Computed values

Compound	Space group	Theory	Remark	Formation energy [eV/atom]
PdNi$_3$Ag$_2$Sn$_2$	#6	DFT-PBE	-	-0.08
AlB$_3$N$_4$	#25	DFT (LDA)	doubtful: it includes the strain energy of another functional's geometry	-1.30
HfSn$_3$Se$_8$	#65	DFT-PBE	doubtful: it includes the strain energy of another functional's geometry	-0.32
HfW$_2$TiO$_8$	#10	DFT-PBE	doubtful: it includes the strain energy of another functional's geometry	-2.50
TaPtNi2Si4	Pm	DFT (LDA)	doubtful: it includes the strain energy of another functional's geometry	-0.42
Hf$_2$SiGe	#47	WC	doubtful: it includes the strain energy of another functional's geometry	-0.51
MgZn$_4$S$_5$	#160	DFT-PBEsol	-	-0.94
Hf$_3$TiO$_8$	#38	SevenNet-l3i5 (machine-learned potential)	-	-3.33
Ru$_2$FeNiSi$_8$	#160	vdW-DF-cx	doubtful: it includes the strain energy of another functional's geometry	-0.33
TiPd$_6$Ge$_3$Si$_3$	#187	PET-OMat-S (machine-learned potential)	-	-0.30
CoBi2O4	P42/mbc	PBE+U	-	-1.49
SnSi$_7$C$_8$	#6	DFT-PBEsol	-	-0.08